Compound; Symmetry; Method; Result; measured
LiMnO2; I41/amd; DFT-r2SCAN; "density ρ 4.48 g/cm3; decomposition energy (negative if stable) -19 meV/atom; cohesive energy 4.81 eV atom⁻¹; Fermi-level density of states 0.14 per eV per atom"; LiMnO2 (orthorhombic, Pmmn): density = 4.2 g/cm³
V4S3Br2; P-3m1; r²SCAN+rVV10; "density ρ 4.50 g/cm3; decomposition energy (negative if stable) 88 meV/atom; cohesive energy 4.78 eV atom⁻¹"; -
tetragonal LaAgOTe; P4/nmm; r²SCAN+rVV10; "density ρ 7.38 g/cm3; decomposition energy (negative if stable) -14 meV/atom; cohesive energy 5.32 eV atom⁻¹"; -
orthorhombic BaMgS2; Cmcm; r²SCAN+rVV10; "density ρ 3.60 g/cm3; decomposition energy (negative if stable) 23 meV/atom; cohesive energy 4.60 eV atom⁻¹"; -
tetragonal Li2BaSnSe4; I-42m; r²SCAN+rVV10; "density ρ 4.54 g/cm3; decomposition energy (negative if stable) -35 meV/atom; cohesive energy 3.83 eV atom⁻¹"; -
cubic CuVO3; Im-3; DFT-r2SCAN; "density ρ 5.74 g/cm3; decomposition energy (negative if stable) 75 meV/atom; cohesive energy 5.26 eV atom⁻¹; Fermi-level density of states 0.27 per eV per atom"; -
CO2; P-3m1; r²SCAN+D4; density ρ 1.16 g/cm3; CO2 (dry ice, Pa-3): density = 1560 kg/m³
tetragonal Be2GeO4; I-42d; DFT-r2SCAN; "density ρ 4.24 g/cm3; decomposition energy (negative if stable) 64 meV/atom; cohesive energy 5.69 eV atom⁻¹"; Be2GeO4 (R-3): density = 3.868 g/cm³
tetragonal CePt4Al4; P4/nmm; DFT-r2SCAN; "density ρ 11.15 g/cm3; decomposition energy (negative if stable) 5 meV/atom; cohesive energy 5.69 eV atom⁻¹; Fermi-level density of states 0.53 per eV per atom"; -
SrAuSn; P63/mmc; DFT-r2SCAN; "density ρ 7.83 g/cm3; decomposition energy (negative if stable) 57 meV/atom; cohesive energy 3.58 eV atom⁻¹; Fermi-level density of states 0.37 per eV per atom"; -
monoclinic Sr2MnFeO6; C2/m; DFT-r2SCAN; "density ρ 5.37 g/cm3; decomposition energy (negative if stable) 12 meV/atom; cohesive energy 5.30 eV atom⁻¹"; -
hexagonal CaPoO3; P6_3; DFT-r2SCAN; "density ρ 5.19 g/cm3; decomposition energy (negative if stable) 100 meV/atom; cohesive energy 4.46 eV atom⁻¹"; -
CaZrF6; Pmn21; r²SCAN+rVV10; "density ρ 4.35 g/cm3; cohesive energy 5.89 eV atom⁻¹"; -
orthorhombic AgBaYSe3; Cmcm; DFT-r2SCAN; "density ρ 5.80 g/cm3; decomposition energy (negative if stable) -20 meV/atom; cohesive energy 4.58 eV atom⁻¹"; -
LiMnF4; I41md; DFT-r2SCAN; "density ρ 3.44 g/cm3; decomposition energy (negative if stable) -11 meV/atom; cohesive energy 4.36 eV atom⁻¹"; -
thiospinel CuZr2S4; -; DFT-r2SCAN; "density ρ 4.42 g/cm3; decomposition energy (negative if stable) -1 meV/atom; cohesive energy 5.42 eV atom⁻¹; Fermi-level density of states 0.40 per eV per atom"; -